| formula | symmetry | system | functional | remark | result |
|---|---|---|---|---|---|
| Al1 Ir8 | I4/mmm, #139 | (001) surface, 7.7 Å film | LDA | doubtful: it includes the strain energy of another functional's geometry | E_surf 3.68 J m⁻² |
| Pt3SeTe5 | P31m | - | r2SCAN | - | average DOS within approximately ±0.2 eV of the Fermi level 0.337 states/eV per atom |
| Co6 Ge4 Hf1 | P-6m2, #187 | - | AM05 | - | average DOS within approximately ±0.4 eV of the Fermi level 0.806 states/eV per atom |
| Ir6 Mo1 Rh1 | P-6m2, #187 | neutral Rh_{Ir} (site 2 of 2), 24-atom cell, from the pure elements | r2SCAN | - | defect formation energy -0.01 eV |
| Au1 Hf1 Pd2 | P4/mmm, #123 | (110) surface, 12.1 Å film | PBEsol | - | E_surf 1.48 J m⁻² |
| Co5 Pd1 | P4/mmm, #123 | (110) surface, 3.6 Å film | PBEsol | - | vacuum work function 4.84 eV |
| Ag4 Sr9 Y1 Zn2 | Cm, #8 | far pair | r2SCAN | - | unit cell dimension a 15.70 Å; cell parameter along the b axis 11.91 Å; lattice parameter c 11.90 Å; minimum Y–Y separation 5.850 Å |
| Al2 Ga2 In1 Ir1 Nd1 | P-4m2, #115 | - | SevenNet-l3i5 (machine-learned potential) | - | cell volume per atom 19.9 Å³ per atom |
| Fr3Cu3As2 | R-3m | Sb substituting for As, 1 in 8 | r2SCAN | - | computed widest DOS gap near the Fermi level EF 1.206 eV; computed E_gap (HOMO-LUMO) 1.206 eV |
| Cd1 Mg3 Se6 Zn2 | Cm, #8 | - | r2SCAN | - | unit cell dimension a 15.39 Å; cell parameter along the b axis 4.156 Å; lattice parameter c 9.908 Å |
| Cs5Hg19 | I4/m | In substituting for Hg (4-fold site), 1 in 19 | r2SCAN | - | average DOS within approximately ±0.4 eV of the Fermi level 0.433 states/eV per atom |
| Sn2 Ta5 W1 | P-4m2, #115 | - | r2SCAN | - | heat of formation -0.04 eV per atom |
| HfFeP | Pnma | (100) surface, 9.3 Å film | HSE06 | doubtful: it includes the strain energy of another functional's geometry | E_surf 2.42 J m⁻² |
| La1 Mg2 Pd1 | Cmcm, #63 | - | PBEsol | - | average DOS within approximately ±0.4 eV of the Fermi level 0.579 states/eV per atom |
| I3 La1 | Cmcm, #63 | ultrathin sheet, 2 layers | r2SCAN+D4 | - | valence band maximum below the vacuum level 6.26 eV |
| LaCo4B4 | P42/n | Lu substituting for La, 1 in 4 | r2SCAN | - | average DOS within approximately ±0.4 eV of the Fermi level 0.489 states/eV per atom |